Relaxed structures from a DFT study of a Si dangling bond (backed by three O) near the interface of SiO2 on Si(001) (model 2)

They can include metastable forms and reference structures, such as a clean host or a free molecule. Learned potentials proposed many of the starting structures, and made any amorphous part.

A reaction's end (ClH7O85Si167), relaxed in HSE06:
260
Lattice="12.1738 0 0 0 12.1738 0 0.0833 -0.0539 29.9199" pbc="T T T"
H 12.1 8.162 0.076
Si 9.044 6.938 0.23
Si 7.023 10.745 0.574
Si 4.104 5.256 0.682
O 7.835 7.924 0.692
Si 0.928 0.404 0.844
O 8.594 5.568 0.961
Si 10.052 3.007 1.133
O 3.895 6.805 1.085
Si 11.142 7.745 1.113
H 3.527 1.23 1.18
Si 0.01 4.095 1.246
O 2.043 11.428 1.171
Si 4.914 1.76 1.256
Si 10.909 11.639 1.297
O 2.99 9.101 1.906
Si 7.311 8.838 1.966
Si 6.151 0.054 2.24
Si 1.13 2.336 2.312
Si 8.732 4.591 2.266
Si 4.74 3.766 2.385
Si 3.545 7.654 2.433
Si 9.923 1.146 2.516
Si 12.046 6.067 2.485
Si 10.991 9.645 2.488
Si 2.514 10.562 2.473
Si 5.588 8.004 3.528
Si 6.737 4.271 3.556
Si 9.029 9.185 3.638
Si 4.355 11.495 3.63
Si 7.931 0.659 3.66
Si 2.958 3.005 3.686
Si 1.795 6.676 3.712
Si 10.273 5.459 3.844
Si 0.637 10.216 3.841
Si 11.653 1.812 3.894
Si 6.131 6.126 4.909
Si 3.68 1.165 4.981
Si 7.308 2.477 5.005
Si 4.941 9.716 5.031
Si 8.493 10.99 5.032
Si 2.392 4.837 5.055
Si 9.638 7.351 5.059
Si 0.052 12.101 5.137
Si 10.975 3.654 5.171
Si 1.225 8.425 5.178
Si 4.291 5.476 6.311
Si 1.899 0.56 6.419
Si 5.487 1.827 6.356
Si 9.114 3.031 6.433
Si 7.857 6.701 6.413
Si 11.503 7.884 6.438
Si 3.106 9.09 6.409
Si 6.707 10.357 6.414
Si 10.339 11.535 6.408
Si 0.621 4.27 6.491
Si 6.098 0.01 7.74
Si 4.884 3.657 7.715
Si 3.683 7.267 7.745
Si 9.743 1.189 7.761
Si 1.255 2.395 7.768
Si 8.504 4.87 7.766
Si 12.145 6.087 7.818
Si 7.281 8.527 7.771
Si 10.941 9.725 7.782
Si 2.487 10.917 7.773
Si 7.926 0.579 9.105
Si 11.59 1.773 9.11
Si 3.072 3.033 9.109
Si 6.691 4.244 9.12
Si 1.837 6.712 9.116
Si 5.467 7.912 9.128
Si 9.112 9.114 9.121
Si 0.626 10.329 9.108
Si 4.296 11.568 9.116
Si 10.322 5.457 9.15
Si 2.446 4.869 10.444
Si 3.673 1.199 10.482
Si 7.294 2.383 10.454
Si 10.949 3.593 10.451
Si 6.105 6.094 10.466
Si 9.731 7.312 10.482
Si 1.23 8.532 10.496
Si 4.874 9.753 10.48
Si 8.532 10.941 10.48
Si 12.2 12.129 10.499
Si 9.124 2.951 11.796
Si 0.606 4.245 11.77
Si 4.279 5.475 11.798
Si 7.916 6.725 11.839
Si 11.551 7.935 11.839
Si 6.7 10.364 11.826
Si 1.864 0.559 11.858
Si 5.492 1.784 11.851
Si 3.049 9.183 11.851
Si 10.37 11.495 11.854
Si 1.253 2.436 13.114
Si 8.507 4.814 13.067
Si 12.13 6.065 13.107
Si 3.696 7.329 13.114
Si 9.717 1.126 13.188
Si 4.912 3.651 13.151
Si 7.358 8.598 13.198
Si 6.038 12.119 13.245
Si 10.988 9.717 13.306
Si 2.434 10.939 13.329
Si 1.81 6.734 14.346
Si 11.605 1.784 14.42
Si 10.278 5.415 14.433
Si 3.088 3.03 14.465
Si 6.75 4.255 14.5
Si 5.523 7.952 14.479
Si 7.879 0.506 14.572
Si 9.141 9.163 14.679
Si 0.607 10.34 14.746
Si 4.27 11.493 14.726
Si 2.556 4.976 15.648
Si 10.978 3.587 15.741
Si 7.406 2.429 15.82
Si 6.367 6.196 15.775
Si 9.409 7.104 15.829
Si 3.666 1.279 15.928
Si 1.169 8.337 15.942
Si 12.158 0.141 15.989
Si 4.861 9.556 16.08
Si 8.492 10.979 16.132
O 7.879 6.646 16.393
Si 0.623 4.47 16.898
Si 4.238 6.027 16.979
Si 9.355 2.6 17.148
Si 11.495 7.268 17.078
Si 10.108 0.278 17.212
Si 5.566 1.976 17.158
Si 1.798 0.915 17.317
Si 3.22 8.207 17.258
O 12.125 5.833 17.536
Si 6.744 9.943 17.503
O 5.33 3.33 18.025
O 5.998 0.831 18.213
H 2.171 11.967 18.213
Si 1.474 3.009 18.472
O 11.356 8.041 18.488
O 9.132 3.37 18.604
Si 4.287 4.398 18.645
O 3.016 8.494 18.868
O 2.911 3.606 18.974
Si 6.02 11.592 18.98
O 9.985 10.165 19.094
Si 7.299 8.393 19.319
O 8.862 7.881 19.388
Si 10.522 11.663 19.367
O 6.305 7.103 19.489
Si 10.284 8.647 19.501
O 4.551 11.371 19.634
O 0.51 2.973 19.772
O 12.084 11.718 19.844
O 4.889 4.932 20.044
Si 8.919 3.192 20.204
O 7.105 11.67 20.18
O 7.921 1.954 20.45
Si 2.972 8.307 20.477
H 7.048 9.233 20.504
O 9.657 0.028 20.625
Si 5.412 6.341 20.625
O 2.344 0.008 20.813
O 10.338 2.868 20.892
O 1.485 7.878 20.941
O 11.046 8.692 20.918
Si 8.131 0.448 20.965
O 8.257 4.46 20.966
O 4.114 7.258 20.967
Si 3.671 11.257 20.977
Si 11.917 2.78 21.168
O 3.258 9.719 21.188
Si 0.764 12.128 21.169
O 0.212 1.351 21.747
Si 12.232 7.915 21.698
O 11.716 6.396 21.806
O 6.315 5.937 21.914
O 0.102 3.879 22.274
Si 7.337 4.724 22.287
O 0.607 11.029 22.316
O 4.551 11.689 22.252
O 7.878 0.398 22.553
O 6.581 3.352 22.715
H 9.471 9.066 22.833
Si 11.983 5.303 22.949
Cl 8.584 8.143 22.882
H 7.808 11.738 23.02
O 0.127 8.655 23.149
O 8.21 5.137 23.59
Si 12.217 10.218 23.569
O 1.113 5.79 23.744
Si 4.594 -0.003 23.786
O 4.963 1.555 23.779
O 10.68 10.7 23.828
O 10.775 5.306 24
Si 6.112 2.63 24.088
O 3.142 11.898 24.443
Si 9.405 4.776 24.622
O 5.705 11.39 24.648
O 9.573 3.171 24.77
O 8.18 10.681 24.804
O 7.311 1.916 24.922
O 0.955 10.496 24.878
O 5.447 3.768 25.012
O 3.204 5.245 25.034
O 5.575 6.379 24.969
O 6.296 8.894 25.031
Si 9.716 11.107 25.074
Si 1.621 5.415 25.213
O 9.662 0.542 25.26
Si 6.706 10.4 25.408
Si 8.833 1.927 25.475
Si 4.72 5.105 25.483
Si 2.373 10.977 25.512
O 0.952 3.992 25.646
Si 6.014 7.597 25.928
O 3.284 9.707 25.924
O 9.168 5.466 26.072
O 1.248 6.633 26.217
O 10.276 10.186 26.268
O 2.89 2.453 26.555
Si 1.364 2.917 26.791
O 7.339 7.227 26.77
O 0.432 1.568 26.857
O 2.121 11.765 26.894
O 4.817 7.893 26.97
O 6.664 10.565 27.03
O 8.802 2.224 27.059
O 4.731 5.133 27.1
H 3.607 2.631 27.169
Si 8.255 6.008 27.292
Si 3.704 8.992 27.323
O 11.996 8.509 27.524
Si 1.065 7.433 27.612
Si 11.11 9.879 27.608
Si 0.883 0.237 27.696
O 7.292 4.788 27.772
O 11.989 11.214 27.87
O 2.396 8.298 27.962
O 5.405 2.901 28.099
O 1.162 3.692 28.177
Si 5.754 4.491 28.151
O 5.461 0.283 28.319
O 4.407 10.04 28.351
Si 5.812 10.865 28.406
O 9.28 0.154 28.548
O 9.125 6.57 28.544
Si 8.869 1.719 28.571
O 0.891 6.276 28.748
O 9.996 9.791 28.801
Si 5.842 1.669 29.068
O 1.258 0.731 29.193
O 7.435 1.807 29.302
Si 1.293 4.794 29.326
O 9.851 2.648 29.45
O 5.463 5.117 29.601
Si 9.385 11.095 29.627
O 2.852 4.751 29.807
